Simulation summary

formula; theory; remark; result
single S atom adsorbed on Cu(110); transition-state theory on PBEsol with r²SCAN+rVV10's prefactor; the same calculation in r2SCAN+rVV10 missed its lab check on barriers; "rate per path of hopping in the second easiest direction (25 °C) 2.4e-06 s⁻¹; rate per path of hopping in the second easiest direction (100 °C) 0.010 s⁻¹; rate per path of hopping in the second easiest direction (250 °C) 130 s⁻¹; rate per path of hopping in the second easiest direction (400 °C) 26000 s⁻¹"
single Hf atom adsorbed on Rh(110); transition-state theory on RPBE with PBEsol's prefactor; "the same calculation in r2SCAN+rVV10 missed its lab check on barriers; the adatom is metastable, as it's lower once it enters or rearranges the surface"; "rate per path of hopping in the second easiest direction (25 °C) 5.8e-16 s⁻¹; rate per path of hopping in the second easiest direction (100 °C) 1.8e-10 s⁻¹; rate per path of hopping in the second easiest direction (250 °C) 0.00033 s⁻¹; rate per path of hopping in the second easiest direction (400 °C) 0.96 s⁻¹"
one P atom adsorbed on bare NiSi(010) (Pnma, b < a and b < c); transition-state theory on RPBE with r²SCAN+rVV10's prefactor; "the same calculation in r2SCAN+rVV10 missed its lab check on barriers; probably depends on the cell's size; the thin slab distorts; the surface is metastable, as it has a lower form"; "rate per path of hopping in the second easiest direction (25 °C) 7.1e-06 s⁻¹; rate per path of hopping in the second easiest direction (100 °C) 0.030 s⁻¹; rate per path of hopping in the second easiest direction (250 °C) 400 s⁻¹; rate per path of hopping in the second easiest direction (400 °C) 79000 s⁻¹"
lone Na atom adsorbed on H-covered Si(100)-2×1 (two H per dimer, one on each Si atom); transition-state theory on PBEsol with r²SCAN+rVV10's prefactor; the same calculation in r2SCAN+rVV10 missed its lab check on barriers; "rate per path of hopping in the second easiest direction (25 °C) 1.6e+06 s⁻¹; rate per path of hopping in the second easiest direction (100 °C) 2e+07 s⁻¹; rate per path of hopping in the second easiest direction (250 °C) 3.7e+08 s⁻¹; rate per path of hopping in the second easiest direction (400 °C) 1.9e+09 s⁻¹"
Na/GaN(10-10) (single adatom, bare surface); transition-state theory on HSE06//r²SCAN+rVV10; "the same calculation in r2SCAN+rVV10 missed its lab check on barriers; the prefactor is assumed, and may be tenfold off"; "rate per path of hopping in the second easiest direction (25 °C) 0.039 s⁻¹; rate per path of hopping in the second easiest direction (100 °C) 35 s⁻¹; rate per path of hopping in the second easiest direction (250 °C) 88000 s⁻¹; rate per path of hopping in the second easiest direction (400 °C) 7.2e+06 s⁻¹"
single F atom adsorbed on Ru(10-10); transition-state theory on r²SCAN+rVV10 with PBEsol's prefactor; "this method missed its lab check on barriers; the slab's magnetism may be an artefact"; "rate per path of hopping in the second easiest direction (25 °C) 1400 s⁻¹; rate per path of hopping in the second easiest direction (100 °C) 120000 s⁻¹; rate per path of hopping in the second easiest direction (250 °C) 2.1e+07 s⁻¹; rate per path of hopping in the second easiest direction (400 °C) 3.7e+08 s⁻¹"
a single Ti adatom on V(110); transition-state theory on RPBE with PBEsol's prefactor; "the same calculation in r2SCAN+rVV10 missed its lab check on barriers; the slab's magnetism may be an artefact"; "rate per path of hopping in the second easiest direction (25 °C) 3.5e+10 s⁻¹; rate per path of hopping in the second easiest direction (100 °C) 8.8e+10 s⁻¹"
a single Si adatom on Al(110); transition-state theory on RPBE with r²SCAN+rVV10's prefactor; the same calculation in r2SCAN+rVV10 missed its lab check on barriers; "rate per path of hopping in the second easiest direction (25 °C) 0.066 s⁻¹; rate per path of hopping in the second easiest direction (100 °C) 37 s⁻¹; rate per path of hopping in the second easiest direction (250 °C) 51000 s⁻¹; rate per path of hopping in the second easiest direction (400 °C) 2.8e+06 s⁻¹"